Crystal	Symmetry	Functional	V/N [Å³ per atom]
rhombohedral RbLiSi2Te3	R3c	r2SCAN meta-GGA	33.8
Nb6NiAl	Pm-3	r2SCAN meta-GGA	16.8
NdNOF4	P21/m	r²SCAN+rVV10	13.3
Sc4MgHfOs4	P4/m	GGA-PBEsol	17.1
tetragonal Mn2GaAlSi2	P4mm	HSEsol	11.6
V3BrCl2F6	C2/m	r²SCAN+U+rVV10	17.2
orthorhombic Ti3B3N	Cmcm	r2SCAN meta-GGA	9.4
rhombohedral InSiPSe	R3m	r²SCAN+rVV10	24.5
tetragonal InSn3	P-4m2	r2SCAN meta-GGA	35.4
monoclinic AlVO4	C2/m	r2SCAN meta-GGA	10.6
Tb2MgNi6Al7Si2	Cmmm	GGA-PBEsol	14.7
monoclinic AsSe	P21/c	r²SCAN+rVV10	27.3